Crystal & Space group & Method & Result \\
\hline
Ca$_{4}$ZnTa$_{3}$N$_{8}$ & No. 166 & r²SCAN & interband ε$_{2}$ at 0.5 eV 3.4; interband ε$_{2}$ at 0.75 eV 0.74; interband ε$_{2}$ at 1 eV 0.32; interband ε$_{2}$ at 1.25 eV 0.94; interband ε$_{2}$ at 1.5 eV 1.3; interband ε$_{2}$ at 2 eV 1.7 \\
Pd$_{2}$Pt$_{3}$Au & No. 12 & r²SCAN & interband ε$_{2}$ at 3 eV 10; interband ε$_{2}$ at 5 eV 4.5 \\
Sn$_{4}$SbSeS$_{2}$ & No. 10 & r2SCAN+rVV10 & interband ε$_{2}$ at 3 eV 19; interband ε$_{2}$ at 5 eV 4.9 \\
Mg$_{2}$Rh$_{9}$Zn & No. 123 & r²SCAN & interband ε$_{2}$ at 0.5 eV 112; interband ε$_{2}$ at 0.75 eV 76; interband ε$_{2}$ at 1 eV 67; interband ε$_{2}$ at 1.25 eV 70; interband ε$_{2}$ at 1.5 eV 52; interband ε$_{2}$ at 2 eV 21 \\
LaPt$_{2}$Ge$_{2}$ & No. 11 & r²SCAN & interband ε$_{2}$ at 3 eV 8.2; interband ε$_{2}$ at 5 eV 8.6 \\
V$_{4}$AlC$_{3}$ MAX phase & - & r²SCAN & interband ε$_{2}$ at 3 eV 17; interband ε$_{2}$ at 5 eV 14 \\
LaAgIn$_{3}$ & No. 12 & r²SCAN & interband ε$_{2}$ at 3 eV 12; interband ε$_{2}$ at 5 eV 5.0 \\
NbV$_{2}$Rh$_{3}$ & No. 123 & r²SCAN & interband ε$_{2}$ at 0.5 eV 86; interband ε$_{2}$ at 0.75 eV 46; interband ε$_{2}$ at 1 eV 39; interband ε$_{2}$ at 1.25 eV 40; interband ε$_{2}$ at 1.5 eV 40; interband ε$_{2}$ at 2 eV 39 \\
Y$_{3}$HfNi$_{8}$ & No. 160 & r²SCAN & interband ε$_{2}$ at 3 eV 13; interband ε$_{2}$ at 5 eV 7.4 \\
Ba6Pt2P & C2/m & r2SCAN+rVV10 & interband ε$_{2}$ at 3 eV 4.6; interband ε$_{2}$ at 5 eV 4.7 \\
Y$_{2}$PtAuIn$_{4}$ & No. 38 & r²SCAN & interband ε$_{2}$ at 0.5 eV 24; interband ε$_{2}$ at 0.75 eV 18; interband ε$_{2}$ at 1 eV 30; interband ε$_{2}$ at 1.25 eV 31; interband ε$_{2}$ at 1.5 eV 30; interband ε$_{2}$ at 2 eV 26 \\
V$_{3}$MoMn$_{4}$ & No. 47 & r²SCAN & interband ε$_{2}$ at 3 eV 26; interband ε$_{2}$ at 5 eV 11 \\
Sc$_{2}$ZrGaC & No. 123 & r²SCAN & interband ε$_{2}$ at 3 eV 23; interband ε$_{2}$ at 5 eV 11 \\
Sr$_{3}$Pd$_{7}$Ga$_{2}$ & No. 166 & r²SCAN & interband ε$_{2}$ at 3 eV 9.5; interband ε$_{2}$ at 5 eV 5.0 \\
La$_{3}$InGa$_{2}$ & No. 123 & r²SCAN & interband ε$_{2}$ at 3 eV 10; interband ε$_{2}$ at 5 eV 6.7 \\
LaZnGe & No. 194 & r²SCAN & interband ε$_{2}$ at 0.5 eV 3.7; interband ε$_{2}$ at 0.75 eV 39; interband ε$_{2}$ at 1 eV 14; interband ε$_{2}$ at 1.25 eV 14; interband ε$_{2}$ at 1.5 eV 22; interband ε$_{2}$ at 2 eV 20 \\
Y$_{6}$ZnGa$_{2}$ & No. 71 & r²SCAN & interband ε$_{2}$ at 3 eV 8.5; interband ε$_{2}$ at 5 eV 6.3 \\
CaLa6Te8 & Fm-3m & r2SCAN+rVV10 & interband ε$_{2}$ at 3 eV 4.7; interband ε$_{2}$ at 5 eV 9.6 \\
SrCu$_{6}$Al & No. 71 & r²SCAN & interband ε$_{2}$ at 3 eV 5.7; interband ε$_{2}$ at 5 eV 4.5 \\
PaFeSi & Cmcm & r²SCAN & interband ε$_{2}$ at 0.5 eV 38; interband ε$_{2}$ at 0.75 eV 64; interband ε$_{2}$ at 1 eV 42; interband ε$_{2}$ at 1.25 eV 29; interband ε$_{2}$ at 1.5 eV 27; interband ε$_{2}$ at 2 eV 25 \\
Cu$_{2}$TeSe & No. 160 & r²SCAN & interband ε$_{2}$ at 3 eV 1.7; interband ε$_{2}$ at 5 eV 6.4 \\
SrAgGe$_{2}$ & No. 62 & r²SCAN & interband ε$_{2}$ at 3 eV 16; interband ε$_{2}$ at 5 eV 6.9 \\
TaNiAu & No. 44 & r²SCAN & interband ε$_{2}$ at 3 eV 27; interband ε$_{2}$ at 5 eV 9.4 \\
AgAsSe$_{2}$ & No. 99 & r²SCAN & interband ε$_{2}$ at 3 eV 6.0; interband ε$_{2}$ at 5 eV 7.7 \\
ScZr$_{2}$ & No. 15 & r²SCAN & interband ε$_{2}$ at 0.5 eV 59; interband ε$_{2}$ at 0.75 eV 49; interband ε$_{2}$ at 1 eV 43; interband ε$_{2}$ at 1.25 eV 33; interband ε$_{2}$ at 1.5 eV 28; interband ε$_{2}$ at 2 eV 26 \\
LuRh & Pm-3m & r²SCAN & interband ε$_{2}$ at 3 eV 6.0; interband ε$_{2}$ at 5 eV 14 \\
Ta$_{4}$CN & No. 12 & r²SCAN & interband ε$_{2}$ at 3 eV 15; interband ε$_{2}$ at 5 eV 11 \\
LaNiRhGaP & No. 129 & r²SCAN & interband ε$_{2}$ at 0.5 eV 56; interband ε$_{2}$ at 0.75 eV 35; interband ε$_{2}$ at 1 eV 21; interband ε$_{2}$ at 1.25 eV 14; interband ε$_{2}$ at 1.5 eV 15; interband ε$_{2}$ at 2 eV 16 \\
Zr$_{2}$AgIn$_{5}$ & No. 55 & r²SCAN & interband ε$_{2}$ at 0.5 eV 33; interband ε$_{2}$ at 0.75 eV 24; interband ε$_{2}$ at 1 eV 19; interband ε$_{2}$ at 1.25 eV 18; interband ε$_{2}$ at 1.5 eV 21; interband ε$_{2}$ at 2 eV 29 \\
PbEu$_{2}$S$_{3}$ & No. 164 & r2SCAN+rVV10 & interband ε$_{2}$ at 0.5 eV 7.4; interband ε$_{2}$ at 0.75 eV 5.4; interband ε$_{2}$ at 1 eV 4.1; interband ε$_{2}$ at 1.25 eV 4.4; interband ε$_{2}$ at 1.5 eV 4.6; interband ε$_{2}$ at 2 eV 3.0 \\
Y4SbSe3 & I4/mmm & r2SCAN+rVV10 & interband ε$_{2}$ at 0.5 eV 11; interband ε$_{2}$ at 0.75 eV 3.3; interband ε$_{2}$ at 1 eV 1.7; interband ε$_{2}$ at 1.25 eV 1.6; interband ε$_{2}$ at 1.5 eV 1.5; interband ε$_{2}$ at 2 eV 1.4 \\
Hf$_{4}$BCS$_{2}$ & No. 10 & r²SCAN & interband ε$_{2}$ at 3 eV 13; interband ε$_{2}$ at 5 eV 8.8 \\